DFT results

formula; symmetry; case; functional; remark; result
ThCr2Si2-type LaPd2As2; -; biaxially strained by +3% in the (001) plane; r²SCAN; -; "cell parameter a 4.459 Å; unit-cell parameter c 10.09 Å; mass per unit volume 8.303 g/cc; nearest-neighbor distance averaged over all atoms 2.701 Å; shortest center-to-vertex distance in the As coordination polyhedron 2.503 Å; maximum distance from As to its first-shell neighbors 2.566 Å"
Ga2 N1 P1; P-6m2, hexagonal; -; PBE+D3(BJ); doubtful; unit-cell parameter c 5.688 Å
As2 Ga3 N1; Imm2, orthorhombic; -; r²SCAN; -; mean atomic volume 18 A^3/atom
high quartz (SiO2); -; -; PBE; -; ΔE relative to Cm 0.09 meV per atom
Al4 N1 P1 Sb2; R3m, rhombohedral; 2 GPa; r²SCAN; -; volumetric strain -2.653 %
Co1 Ni2 Ru1; Cc, monoclinic; +2.4% uniaxial deformation along [100], cell otherwise fixed; r²SCAN; -; theoretical bandgap energy 0.0 eV
As1 Ga2 N1; Cm, monoclinic; biaxially strained by -1% in the (001) plane; vdW-DF-cx; -; mean atomic volume 17 A^3/atom
BaLa2FeO6; R-3; -; PBEsol; -; "mass per unit volume 6.346 g/cc; nearest-neighbor distance averaged over all atoms 2.074 Å; cell parameter a 6.158 Å; unit-cell parameter c 13.55 Å; mean distance d_avg of the 6 nearest atoms from the Ba site 2.594 Å"